Simulation summary

ZnRbCs2F6 in Fm-3m, no. 225 was studied in DFT-r2SCAN, where its NN Zn–F separation equals 1.94 Å, its NN Rb–F separation equals 2.64 Å and its NN Cs–F separation equals 3.26 Å.

Ni3RhGa4 in R3 was studied in DFT-r2SCAN, where its formation energy from the elements equals -0.45 eV per atom.

Bi3PtPd4Ba2 in P-4m2, no. 115 was studied in r2SCAN+rVV10, where its plasma frequency ωp equals 3.90 eV, its rms band velocity at the Fermi level equals 4.97 ×10⁵ m/s, its ρ0 × λ equals 16.7 ×10⁻¹⁶ Ω m², its minimum unscreened plasma frequency equals 2.35 eV, its maximum plasma energy ħω_p equals 4.47 eV and its figure of merit ρλ along the optimal transport axis equals 12.8 ×10⁻¹⁶ Ω m².

Within DFT-r2SCAN, IrScBiO6 in P-31c, no. 163 is found to have a mean local plus induced spin moment per Ir atom of 2.62 μ_B.